Calculated properties

bixbyite indium oxide (#206), Os_In, charge +2, spin 3/2, on the In site with 6 O at a mean 2.18 Å, about S6 symmetry, nucleus: O with 4 In at 2.11 to 2.25 Å, 4.01 Å from the atom with the most spin, mean of 6 alike
functional: DD-PBE0 on HSE06 geometries
¹⁷O Fermi contact term: -0.63 MHz
electron–nuclear dipolar coupling constant T for ¹⁷O (A∥ = A_iso + 2T): -0.25 MHz
¹⁷O NQCC: 1.74 MHz
N↑ − N↓ in the atom's Voronoi cell: 0.002 electrons

monoclinic gallium oxide, Be_Ga-C_O, charge 0, spin 1/2, on the Ga site with 4 O at a mean 1.84 Å and the O site with 3 Ga at a mean 1.87 Å, about C1 symmetry, nucleus: O with 1 Be at 1.67 Å and 3 Ga at 2.00 to 2.09 Å, 2.8 Å from the atom with the most spin
functional: HSE
remark: this charge is never the stable one
¹⁷O Fermi contact term: -13.3 MHz
electron–nuclear dipolar coupling constant T for ¹⁷O (A∥ = A_iso + 2T): -4.36 MHz
¹⁷O NQCC: -0.76 MHz
asymmetry parameter η: 0.51
N↑ − N↓ in the atom's Voronoi cell: 0.025 electrons
s-orbital spin population in the atom's PAW sphere: 0.002 electrons

hexagonal lanthanum oxide (#164), Al_La-Va_O, charge +1, spin 1/2, on the O site with 6 La at a mean 2.73 Å, about Cs symmetry, nucleus: O with 1 Al at 1.80 Å and 3 La at 2.52 to 2.68 Å, 5.4 Å from the atom with the most spin, mean of 2 alike
functional: PBEsol on HSE06 geometries
¹⁷O Fermi contact term: -8.16 MHz
electron–nuclear dipolar coupling constant T for ¹⁷O (A∥ = A_iso + 2T): -1.03 MHz
¹⁷O NQCC: -1.38 MHz
N↑ − N↓ in the atom's Voronoi cell: 0.039 electrons

periclase (magnesium oxide), vanadium atom occupying a Mg lattice site, charge +1, spin 1, about D4h symmetry, nucleus: O with 1 V at 2.02 Å and 5 Mg at 2.13 to 2.21 Å, 2.02 Å from the atom with the most spin, mean of 4 alike
functional: PBEsol on HSE06 geometries
¹⁷O Fermi contact term: 1.65 MHz
electron–nuclear dipolar coupling constant T for ¹⁷O (A∥ = A_iso + 2T): -2.60 MHz
N↑ − N↓ in the atom's Voronoi cell: 0.020 electrons

cubic Y2O3 (Ia-3), Ge on Y's site next to N on O's site, charge -1, spin 1/2, on the Y site with 6 O at a mean 2.28 Å, about C1 symmetry, nucleus: O with 3 Y at 2.19 to 2.20 Å, 2.9 Å from the atom with the most spin
functional: r²SCAN on HSE06 geometries
remark: this charge is never the stable one; in a test radical the isotropic part was over 25% off the all-electron value
¹⁷O Fermi contact term: -25.2 MHz
electron–nuclear dipolar coupling constant T for ¹⁷O (A∥ = A_iso + 2T): -5.25 MHz

HZO (HfZrO4) (#7), Al_Zr-Ta_Hf, polar orthorhombic phase, Hf and Zr in alternate (001) planes, charge +1, spin 1/2, about C1 symmetry, nucleus: O with 1 Al at 1.98 Å, 1 Zr at 2.04 Å and 1 Hf at 2.15 Å, 2.43 Å from the atom with the most spin
functional: PBEsol on HSE06 geometries
remark: a lower, rearranged state exists
¹⁷O Fermi contact term: -19.0 MHz
electron–nuclear dipolar coupling constant T for ¹⁷O (A∥ = A_iso + 2T): -29.9 MHz
¹⁷O NQCC: -2.30 MHz
N↑ − N↓ in the atom's Voronoi cell: 0.192 electrons

hafnium oxide (HfO2) (#29), N_O-N_O, charge +3, spin 1/2, on the O site with 3 Hf at a mean 2.10 Å and the O site with 4 Hf at a mean 2.18 Å, about C1 symmetry, nucleus: O with 3 Hf at 2.02 to 2.10 Å, 2.87 Å from the atom with the most spin
functional: PBEsol on HSE06 geometries
remark: the electron may be partly the host's own
¹⁷O Fermi contact term: -6.53 MHz
electron–nuclear dipolar coupling constant T for ¹⁷O (A∥ = A_iso + 2T): -2.66 MHz
N↑ − N↓ in the atom's Voronoi cell: 0.017 electrons

monoclinic zirconia, Ga_Zr-Sc_Zr, charge -1, spin 1/2, about C1 symmetry, nucleus: O with 1 Ga at 2.11 Å, 1 Zr at 2.28 Å and 1 Sc at 2.29 Å, with the most spin
functional: DD-PBE0 on HSE06 geometries
remark: this charge is never the stable one
¹⁷O Fermi contact term: -44.5 MHz
electron–nuclear dipolar coupling constant T for ¹⁷O (A∥ = A_iso + 2T): -129 MHz
¹⁷O NQCC: -14.6 MHz
N↑ − N↓ in the atom's Voronoi cell: 0.891 electrons

zincite (zinc oxide), Ag_Zn-Mg_Zn, charge 0, spin 1/2, about C1 symmetry, nucleus: O with 4 Zn at 1.98 to 2.00 Å, 3.05 Å from the atom with the most spin
functional: DD-PBE0 on HSE06 geometries
¹⁷O Fermi contact term: -4.21 MHz
electron–nuclear dipolar coupling constant T for ¹⁷O (A∥ = A_iso + 2T): -2.03 MHz
¹⁷O NQCC: 0.60 MHz
N↑ − N↓ in the atom's Voronoi cell: 0.011 electrons

α-alumina, Pt_Al, charge +2, spin 1/2, about C1 symmetry, nucleus: O with 3 Al at 1.87 to 2.02 Å and 1 Pt at 1.96 Å, 1.96 Å from the atom with the most spin, mean of 2 alike
functional: r²SCAN on HSE06 geometries
remark: in a test radical the isotropic part was over 25% off the all-electron value
¹⁷O Fermi contact term: -7.07 MHz
electron–nuclear dipolar coupling constant T for ¹⁷O (A∥ = A_iso + 2T): -8.57 MHz

zirconium silicate (ZrSiO4) (#141), Al_Si-P_Si, charge +1, spin 1/2, about Cs symmetry, nucleus: O with 1 Al at 1.81 Å and 2 Zr at 2.23 to 2.34 Å, with the most spin
functional: PBEsol on HSE06 geometries
¹⁷O Fermi contact term: -18.4 MHz
electron–nuclear dipolar coupling constant T for ¹⁷O (A∥ = A_iso + 2T): -71.8 MHz
¹⁷O NQCC: -7.03 MHz
N↑ − N↓ in the atom's Voronoi cell: 0.495 electrons

tetragonal strontium titanate, Al_Ti-H_i, charge +1, spin 1/2, about C1 symmetry, nucleus: O with 2 Ti at 1.93 to 2.00 Å and 2 Sr at 2.65 to 2.66 Å, 2.8 Å from the atom with the most spin
functional: DD-PBE0 on HSE06 geometries
remark: some of the distortion may be the host's own
¹⁷O Fermi contact term: -6.53 MHz
electron–nuclear dipolar coupling constant T for ¹⁷O (A∥ = A_iso + 2T): -6.57 MHz
¹⁷O NQCC: -1.24 MHz
N↑ − N↓ in the atom's Voronoi cell: 0.039 electrons

rutile SnO2 (P42/mnm), Tc on Sn's site, charge 0, spin 3/2, about D2h symmetry, nucleus: O with 3 Sn at 2.06 to 2.07 Å, 3.81 Å from the atom with the most spin, mean of 4 alike
functional: r²SCAN on HSE06 geometries
remark: in a test radical the isotropic part was over 25% off the all-electron value
¹⁷O Fermi contact term: -2.33 MHz
electron–nuclear dipolar coupling constant T for ¹⁷O (A∥ = A_iso + 2T): -0.30 MHz

α-quartz GeO2 (P3121), Hf on Ge's site next to a vacancy of O, charge +1, spin 1/2, about C1 symmetry, nucleus: O with 2 Ge at 1.74 to 1.75 Å, 3.36 Å from the atom with the most spin
functional: HSE
remark: this charge is never the stable one
¹⁷O Fermi contact term: -6.58 MHz
electron–nuclear dipolar coupling constant T for ¹⁷O (A∥ = A_iso + 2T): -0.80 MHz
¹⁷O NQCC: -7.48 MHz
asymmetry parameter η: 0.63
N↑ − N↓ in the atom's Voronoi cell: 0.012 electrons
s-orbital spin population in the atom's PAW sphere: 0.001 electrons